{"formula": "Sc2SeS", "sg": "R3m", "xc": "optPBE-vdW", "calculated band gap [eV]": 0.00}
{"formula": "thortveitite (scandium disilicate)", "sg": "C2/m", "case": "(001) in-plane biaxial strain of -2.4%", "xc": "DD-r2SCANH", "calculated band gap [eV]": 8.15}
{"formula": "ordered Cd0.25Zn0.75Te", "sg": "P-4m2", "xc": "DFT-PBEsol", "calculated band gap [eV]": 1.01}
{"formula": "MgCu2SiSeTe3", "sg": "Cm", "case": "(001) in-plane biaxial strain of +2.25%", "xc": "hybrid DFT (HSE06)", "calculated band gap [eV]": 1.55}
{"formula": "C54-titanium disilicide", "case": "under biaxial strain of +1.6% in the (100) plane, other dimensions fixed", "xc": "hybrid DFT (HSE06)", "calculated band gap [eV]": 0.00, "expt.": "unstrained TiSi2 (face-centred orthorhombic, Fddd): band gap = 0 eV (a metal, no gap)"}
{"formula": "MgCd2S3 (magnesium cadmium sulfide)", "sg": "P-3m1", "case": "under biaxial strain of +4.5% in the (0001) plane, other dimensions fixed", "xc": "hybrid DFT (HSE06)", "calculated band gap [eV]": 1.77}
{"formula": "intermetallic PtCu4", "sg": "I4/m", "xc": "hybrid DFT (HSE06)", "calculated band gap [eV]": 0.00}
{"formula": "Mg3Cd3Se2Te4", "sg": "P3m1", "case": "-1% biaxial strain in the (0001) plane", "xc": "LMBJ", "calculated band gap [eV]": 1.92}
{"formula": "Cd2SiS4", "sg": "I-42m", "xc": "hybrid DFT (HSE06)", "calculated band gap [eV]": 3.20}
{"formula": "Sc2CF2", "sg": "R-3m", "case": "(0001) in-plane biaxial strain of +0.75%", "xc": "HSE06+D3", "calculated band gap [eV]": 1.96}
{"formula": "MgHg4STe4", "sg": "I-4m2", "case": "(001) in-plane biaxial strain of +1.5%", "xc": "optB86b-vdW", "calculated band gap [eV]": 0.00}
{"formula": "intermetallic InAl5", "sg": "Pmmm", "case": "in the unit cell of AgAl5", "xc": "DFT-PBEsol", "calculated band gap [eV]": 0.00}
{"formula": "ordered CaSe0.5Te0.5", "sg": "R-3m", "xc": "hybrid DFT (HSE06)", "calculated band gap [eV]": 2.38}
{"formula": "NaO3 (sodium ozonide)", "sg": "P21", "case": "under 20 GPa", "xc": "DFT-PBEsol", "calculated band gap [eV]": 0.00}
{"formula": "CdFCl", "sg": "R-3m", "xc": "HSE06+D3(BJ)", "calculated band gap [eV]": 4.63}
{"formula": "intermetallic AgInAu", "sg": "Ima2", "xc": "hybrid DFT (HSE06)", "calculated band gap [eV]": 0.00}
{"formula": "In2NP", "sg": "Pmm2", "xc": "hybrid DFT (HSE06)", "calculated band gap [eV]": 0.00}
{"formula": "Zr3Sb (zirconium antimonide)", "sg": "Pm-3m", "case": "in the unit cell of Ti3Sb", "xc": "hybrid DFT (HSE06)", "calculated band gap [eV]": 0.00}
{"formula": "Nb (niobium)", "sg": "Fddd", "case": "under 3 GPa", "xc": "DFT-PBEsol", "calculated band gap [eV]": 0.00, "expt.": "Nb (phase not stated) at ambient pressure: band gap = 0 eV (a metal, no gap)"}
{"formula": "Rb2AuBr (rubidium gold bromide)", "sg": "Fm-3m", "case": "in the unit cell of Cs2AuBr", "xc": "hybrid DFT (HSE06)", "calculated band gap [eV]": 3.72}
{"formula": "Sc2AlN3", "sg": "Immm", "case": "at 2 GPa", "xc": "DFT-PBEsol", "calculated band gap [eV]": 0.39}
{"formula": "MgSiP2", "sg": "Cm", "xc": "DD-r2SCANH", "calculated band gap [eV]": 1.19, "expt.": "MgSiP2 (chalcopyrite, I-42d): band gap = 2.03 eV"}
{"formula": "In2Ga2S5Se", "sg": "C2", "case": "-1.5% strain applied along the [100] axis", "xc": "PBEsol+D3(BJ)", "calculated band gap [eV]": 0.00}
{"formula": "Mg2ZnSTe2", "sg": "Imm2", "xc": "mBEEF", "calculated band gap [eV]": 2.40}
{"formula": "RbScTe2", "sg": "P-3m1", "xc": "hybrid DFT (HSE06)", "calculated band gap [eV]": 1.70}
{"formula": "Sn3PbSe2Te2", "sg": "Fmm2", "xc": "DFT (r2SCAN)", "calculated band gap [eV]": 0.00}
{"formula": "Ca2AlTaO6 (calcium aluminum tantalum oxide)", "sg": "R-3", "xc": "DD-r2SCANH", "calculated band gap [eV]": 6.88}
{"formula": "Fr2NaGaCl3F3", "sg": "Fmm2", "xc": "hybrid DFT (HSE06)", "calculated band gap [eV]": 5.01}
{"formula": "Rb2LiAlCl6", "sg": "Fm-3m", "xc": "GW (G0W0@r2SCAN)", "calculated band gap [eV]": 7.13}
{"formula": "ZrMoN (zirconium molybdenum nitride)", "sg": "P4/nmm", "case": "under 12 GPa", "xc": "DFT-PBEsol", "calculated band gap [eV]": 0.00}
{"formula": "ordered TiGe0.5Si1.5", "sg": "P4/mmm", "xc": "DFT (r2SCAN)", "calculated band gap [eV]": 0.00}
{"formula": "Zr2Ta2CoIrSi4", "sg": "C222", "xc": "hybrid DFT (HSE06)", "calculated band gap [eV]": 0.00}